Calculated properties

DFT (r2SCAN) run on a-AlHfSiLaOxNy (Al:Hf:Si:La = 70:13:9:8, O:N = 93:7) (remark: a learned potential made the glass) finished: static dielectric constant = 10.2
DFT (r2SCAN) run on a-Ge0.78Ta0.22O2.11 (remark: a learned potential made the glass) finished: static dielectric constant = 6.95
DFT (r2SCAN) run on a-Si0.62B0.23Ge0.15O1.885 (remark: a learned potential made the glass) finished: static dielectric constant = 4.08
DFT (r2SCAN) run on a-Ge0.64Ba0.21Ti0.09Bi0.06O1.76 (remark: a learned potential made the glass) finished: static dielectric constant = 10.3
DFT (r2SCAN) run on a-Al0.4Zr0.38Hf0.22O1.8 (remark: a learned potential made the glass) finished: static dielectric constant = 16.0
DFT (r2SCAN) run on Hf0.95Ta0.05Ox glass (remark: a learned potential made the glass) finished: static dielectric constant = 19.6
DFT (r2SCAN) run on amorphous Si89Zr11 oxynitride with 77% N (remark: a learned potential made the glass) finished: static dielectric constant = 9.56
DFT (r2SCAN) run on Ta16.7W8.1Ti3.1O72.1 glass (remark: a learned potential made the glass) finished: static dielectric constant = 17.2